DFT results

α-cristobalite SiO2(101) with 4.9 single silanols per nm², band of the rock of CH3 bonded to Si (mixed with the antisymmetric Si-C stretch of CH3 bonded to Si; the 4th highest in wavenumber of 4 such; one mode per cell) at the reacting site after the step O-H* + SiMe3Cl → O-SiMe2Cl* + CH4, 1.6 nm² cell by r²SCAN+rVV10 (remark: the product may have lower forms) → weight of the assigned motion in the band 68 %
Si(001)-2×1 with all other surface sites capped by H, band of the bend of SiH bonded to two Si (mixed with the bend of H bonded to two Si; the lower in wavenumber of 2 such; one mode per cell) at the reacting site after the step Cl* + H* → HCl(g) (with both atoms from the first of two neighbouring top atoms that aren't dimerised (SiH-Cl and SiH-H); each site atom also has an outer H), 2.4 nm² per periodic cell by r²SCAN+rVV10 (remark: the product may have lower forms) → weight of the assigned motion in the band 69 %